{"formula": "inverse spinel zinc orthostannate", "sg": "#91", "case": "Ir substituting for Zn, 4a site, CN = 6 (O), d_avg = 2.13 Å", "xc": "r2SCAN with HSE06 band edges", "remark": "spin-orbit coupling matters here, and is left out; less sure for a partly filled d or f shell; an unsure finite-size correction; the host's gap may be too narrow", "transition level above valence band (+3/+2) [eV]": 0.58, "transition level below conduction band (+3/+2) [eV]": 2.69}
{"formula": "Ti atom dissolved interstitially in amorphous Si₄O₅N₂", "case": "ground-state site in each structural model, averaged over models", "xc": "DFT (r2SCAN)", "remark": "not checked against measurements; a learned potential made the glass", "transition level above valence band (+1/0) [eV]": 2.01}
{"formula": "silicon-I", "case": "complex formed by a substitutional Sb dopant and a native Si interstitial, M_tot = 0 μ_B at q = +1, M_tot = 1 μ_B at q = 0, metastable state at q = +1", "xc": "DD-r2SCAN", "remark": "it has rearranged away from the named sites", "transition level above valence band (+1/0) [eV]": 0.13, "transition level below conduction band (+1/0) [eV]": 1.02}
{"formula": "cubic gallium antimonide", "case": "Ca substituting for Ga", "xc": "hybrid DFT (HSE06)", "remark": "an unsure finite-size correction; spin-orbit coupling matters here, and is left out; may be too deep; not checked against measurements", "transition level above valence band (0/-1) [eV]": 0.02, "transition level below conduction band (0/-1) [eV]": 0.86}
{"formula": "carbon", "sg": "#227", "case": "complex formed by a monovacancy and a monovacancy, spin magnetic moments of 1 and 2 μB in charge states +1 and 0, respectively", "xc": "DFT (r2SCAN)", "remark": "the spin is unsure; this method missed its lab check", "transition level above valence band (+1/0) [eV]": 0.64, "transition level below conduction band (+1/0) [eV]": 3.71}
{"formula": "zinc-blende boron phosphide", "sg": "#216", "case": "Pd interstitial", "xc": "DD-RSH-CAM", "remark": "a lower state may be missing; less sure for a partly filled d or f shell; this method missed its lab check", "transition level above valence band (+1/0) [eV]": 0.20, "transition level below conduction band (+1/0) [eV]": 1.75}
{"formula": "bixbyite In2O3", "sg": "Ia-3", "case": "Sn on In's site next to a vacancy of In, on the In site with 6 O neighbours at a mean 2.18 Å and the In site with 6 O neighbours at a mean 2.19 Å, net spin 2 μB at charge +2 and 1 μB at charge +1", "xc": "HISS", "remark": "this method missed its lab check", "transition level above valence band (+2/+1) [eV]": 1.12, "transition level below conduction band (+2/+1) [eV]": 2.42}
{"formula": "m-hafnium oxide", "case": "complex formed by Ca substituting for Hf and the H interstitial, energetically preferred configuration in each charge state", "xc": "hybrid DFT (HSE06)", "remark": "the pair may not be bound; not checked against measurements", "transition level above valence band (-1/-3) [eV]": 4.60, "pressure coefficient of the transition level's height above the valence band (-1/-3) [meV/GPa]": 13, "pressure coefficient of the transition level's depth below the conduction band (-1/-3) [meV/GPa]": -12}
{"formula": "MgAl2O4 spinel", "sg": "Fd-3m", "case": "interstitial Co", "xc": "hybrid DFT (HSE06)", "remark": "a lower state may be missing; less sure for a partly filled d or f shell; the host's gap may be too narrow; this method missed its lab check", "transition level above valence band (+3/+2) [eV]": 0.92, "transition level below conduction band (+3/+2) [eV]": 6.26, "transition level above valence band (+2/+1) [eV]": 3.90, "transition level below conduction band (+2/+1) [eV]": 3.28, "transition level above valence band (+1/0) [eV]": 6.34, "transition level below conduction band (+1/0) [eV]": 0.85}
{"formula": "Mo atom dissolved interstitially in amorphous SrTiO₃", "case": "ground-state site in each structural model, averaged over models", "xc": "r2SCAN+rVV10 on r2SCAN geometries", "remark": "not checked against measurements; a learned potential made the glass", "transition level above valence band (+6/+5) [eV]": 1.05, "transition level above valence band (+5/+4) [eV]": 1.60, "transition level above valence band (+4/+3) [eV]": 2.12, "transition level above valence band (+3/0) [eV]": 2.86}
{"formula": "zinc-blende ZnS", "sg": "#216", "case": "Al interstitial", "xc": "r2SCAN with HSE06 band edges", "remark": "a lower state may be missing; the guest may have taken a host atom's site; the host's gap may be too narrow", "transition level above valence band (+1/-1) [eV]": 3.19, "transition level below conduction band (+1/-1) [eV]": 0.19}
{"formula": "interstitial Ti atom in Si-rich hydrogenated amorphous silicon nitride (a-SiN:H) containing 13 at.% H", "case": "ground-state site in each structural model, averaged over models", "xc": "r2SCAN+rVV10 on r2SCAN geometries", "remark": "not checked against measurements; the glass is a bond-switching model; the guest binds to a flaw of the glass in some cells; inside a band", "transition level above valence band (+3/+2) [eV]": -0.77}
{"formula": "ordered Ga₀.₂₅Al₀.₇₅P", "sg": "#215", "case": "Sb substituting for Ga, alloy with an ordered atomic arrangement", "xc": "DD-RSH-CAM", "remark": "a charge may not be stable", "transition level above valence band (0/-1) [eV]": 2.40, "transition level below conduction band (0/-1) [eV]": 0.07}
{"formula": "3R-molybdenum disulfide", "case": "Au interstitial", "xc": "r2SCAN+rVV10 with HSE06 band edges", "remark": "a lower state may be missing; spin-orbit coupling matters here, and is left out; less sure for a partly filled d or f shell; may be too deep; only probably shallow", "transition level above valence band (+1/0) [eV]": 1.30, "transition level below conduction band (+1/0) [eV]": 0.13}
{"formula": "rhombohedral LaAlO3", "sg": "R-3c", "case": "Ti on La's site", "xc": "hybrid DFT (HSE06)", "remark": "less sure for a partly filled d or f shell; r2SCAN misplaces the host's 4f levels; the host's gap may be too narrow; this method missed its lab check", "transition level above valence band (+1/0) [eV]": 2.48, "transition level below conduction band (+1/0) [eV]": 3.00, "transition level above valence band (0/-1) [eV]": 3.98, "transition level below conduction band (0/-1) [eV]": 1.50}
{"formula": "ordered Mg₀.₅Zn₀.₅O", "sg": "#26", "case": "Ce substituting for Zn, alloy with an ordered atomic arrangement", "xc": "hybrid DFT (HSE06)", "remark": "less sure for a partly filled d or f shell; the host's gap may be too narrow; not checked against measurements", "transition level above valence band (+2/+1) [eV]": 1.83, "transition level below conduction band (+2/+1) [eV]": 2.03}
{"formula": "ZrSiO4", "sg": "I41/amd", "case": "vacancy of Si, net spin 0 μB at charge -2 and 1 μB at charge -3, in a metastable form at charge -2", "xc": "DFT (r2SCAN)", "remark": "one charge is never the lowest (negative U); this method missed its lab check", "transition level above valence band (-2/-3) [eV]": 1.02, "transition level below conduction band (-2/-3) [eV]": 4.22}
{"formula": "4H-silicon carbide", "sg": "#186", "case": "complex formed by Be substituting for Si and Mg substituting for Si, hh configuration (hexagonal Si site + hexagonal Si site), total magnetic moment 1 μB for q = -1 and 0 μB for q = -2, metastable configuration for q = -2", "xc": "DD-r2SCAN", "remark": "the spin is unsure", "transition level above valence band (-1/-2) [eV]": 1.29, "transition level below conduction band (-1/-2) [eV]": 2.22}
{"formula": "wurtzite aluminum nitride", "sg": "#186", "case": "Cr substituting for Al, spin magnetic moments of 3 and 4 μB in charge states 0 and -1, respectively", "xc": "hybrid DFT (HSE06)", "transition level above valence band (0/-1) [eV]": 3.59, "transition level below conduction band (0/-1) [eV]": 2.00}
{"formula": "ordered Hf₀.₅Zr₀.₅O₂", "sg": "#7", "case": "complex formed by La substituting for Zr and Sr substituting for Hf, alloy with ordered site occupancies, energetically preferred defect structure taken separately for each charge", "xc": "DD-r2SCAN", "remark": "not checked against measurements", "transition level above valence band (0/-1) [eV]": 1.13, "pressure coefficient of the transition level's height above the valence band (0/-1) [meV/GPa]": 2, "pressure coefficient of the transition level's depth below the conduction band (0/-1) [meV/GPa]": 11}
{"formula": "α-tellurium dioxide", "sg": "#92", "case": "Se substituting for O", "xc": "DD-RSH-CAM", "remark": "not converged with the cell's size; the host's gap may be too wide", "transition level above valence band (+4/+2) [eV]": 1.57, "transition level below conduction band (+4/+2) [eV]": 3.40}
{"formula": "an extra Rh atom in amorphous LaAlO3", "case": "mean over cells' lowest sites", "xc": "PBEsol on r2SCAN geometries", "remark": "not checked against measurements; a learned potential made the glass", "transition level above valence band (+3/+2) [eV]": 1.02, "transition level above valence band (+2/+1) [eV]": 1.14, "transition level above valence band (+1/-1) [eV]": 2.26}
{"formula": "ScAl7N8", "sg": "Cm", "case": "Pd on Al's site, an ordered alloy, on the 2a site with 4 N neighbours at a mean 1.91 Å", "xc": "r2SCAN with HSE06 band edges", "remark": "less sure for a partly filled d or f shell; the host's gap may be too narrow", "transition level above valence band (-1/-2) [eV]": 3.40, "transition level below conduction band (-1/-2) [eV]": 1.95}
{"formula": "monoclinic zirconia", "case": "Ir substituting for Zr, spin magnetic moments of 1 and 0 μB in charge states -2 and -3, respectively", "xc": "HISS", "remark": "one charge is never the lowest (negative U); this method missed its lab check", "transition level above valence band (-2/-3) [eV]": 4.77, "transition level below conduction band (-2/-3) [eV]": 1.37}
{"formula": "InGaZnO4", "sg": "P2/m", "case": "Sn on In's site next to a vacancy of Zn, with its cations ordered, on the In site with 6 O neighbours at a mean 2.19 Å, net spin 1 μB at charge 0 and 0 μB at charge -1", "xc": "HISS", "remark": "one charge is never the lowest (negative U); this method missed its lab check", "transition level above valence band (0/-1) [eV]": 1.43, "transition level below conduction band (0/-1) [eV]": 2.61}
{"formula": "HfSiO4", "sg": "I41/amd", "case": "Ni on Hf's site", "xc": "r2SCAN with HSE06 band edges", "remark": "less sure for a partly filled d or f shell; the host's gap may be too narrow; this method missed its lab check", "transition level above valence band (-1/-2) [eV]": 2.00, "transition level below conduction band (-1/-2) [eV]": 5.25}
{"formula": "Co on Mo's site beside a vacancy of Se in free-standing monolayer 2H-MoSe2", "xc": "rev-vdW-DF2", "remark": "such values missed their lab check", "transition level above valence band (+1/0) [eV]": 0.24, "transition level below conduction band (+1/0) [eV]": 1.26, "transition level relative to the vacuum level (+1/0) [eV]": -5.30, "transition level above valence band (0/-1) [eV]": 1.29, "transition level below conduction band (0/-1) [eV]": 0.21, "transition level relative to the vacuum level (0/-1) [eV]": -4.25}
{"formula": "θ-alumina", "sg": "#12", "case": "N substituting for O, O site type: 3 × Al at mean 1.79 Å, spin polarization 1 μB at q = 0 and 0 μB at q = -1, metastable minimum used for q = -1", "xc": "hybrid DFT (HSE06)", "transition level above valence band (0/-1) [eV]": 3.27, "transition level below conduction band (0/-1) [eV]": 3.31}
{"formula": "Ga7AlAs8", "sg": "F-43m", "case": "Ta on Ga's site, an ordered alloy, on the 4a site with 4 As neighbours at a mean 2.46 Å", "xc": "hybrid DFT (HSE06)", "remark": "spin-orbit coupling matters here, and is left out; less sure for a partly filled d or f shell", "transition level above valence band (+1/0) [eV]": 0.62, "transition level below conduction band (+1/0) [eV]": 0.86}
{"formula": "β-silicon nitride", "sg": "#176", "case": "complex formed by Ge substituting for Si and Ge substituting for Si, M_tot = 1 μ_B at q = -1, M_tot = 0 μ_B at q = -2, metastable state at q = -1", "xc": "hybrid DFT (HSE06)", "remark": "it has rearranged away from the named sites; one charge is never the lowest (negative U)", "transition level above valence band (-1/-2) [eV]": 3.20, "transition level below conduction band (-1/-2) [eV]": 2.57}
{"formula": "β-gallium oxide", "case": "complex formed by Be substituting for Ga and Ca substituting for Ga, energetically preferred configuration in each charge state", "xc": "hybrid DFT (HSE06)", "remark": "not checked against measurements", "transition level above valence band (0/-1) [eV]": 1.57, "pressure coefficient of the transition level's height above the valence band (0/-1) [meV/GPa]": -17, "pressure coefficient of the transition level's depth below the conduction band (0/-1) [meV/GPa]": 64}
{"formula": "cubic strontium titanate", "case": "Ca substituting for Sr", "xc": "DD-RSH-CAM", "remark": "the carriers may be the host's own; a charge may not be stable", "transition level above valence band (+2/0) [eV]": 1.19, "transition level below conduction band (+2/0) [eV]": 3.08}